TaCrMoC3 (P3m1), +2% biaxial strain in the (0001) plane by MACE-MPA-0 (machine-learned potential) => volume 10.3 Å³ per atom
Ca2ZrTaO6 (P4/mmm, No. 123) by r²SCAN => volume 13.3 Å³ per atom
WSi2 (Fm-3m) by PW91 (remark: doubtful: it includes the strain energy of another functional's geometry) => energy relative to the P6222 phase 748.4 meV per atom
Ge3S2Se (Immm, No. 71) by PBEsol => mass per unit volume 5.030 g/cm³, average nearest-neighbour interatomic distance 2.678 angstrom, lattice parameter a 3.826 angstrom, b-axis length 5.423 angstrom, c 11.48 angstrom, average distance from the Ge site to its 6 nearest neighbors 2.709 angstrom
FeIrMn2 (Fm-3m, No. 225), uniaxially strained by +1% along [001], zero transverse strain by SevenNet-l3i5 (machine-learned potential) => ΔE vs. the undeformed cell 1.384 meV per atom, axial stress under uniaxial loading (tensile positive) 3.491 GPa
Ba2CaB2O6 (C2/m, No. 12) by HSEsol => computed direct band gap 5.752 eV
Ga2B2N3As (Pmm2, No. 25) by HSE06@PBE => computed direct band gap 1.918 eV
InGa2Sb3 (Imm2, No. 44), ε_biax = +2% in the (001) plane, all other strains zero by PBEsol => computed Eg 0.00 eV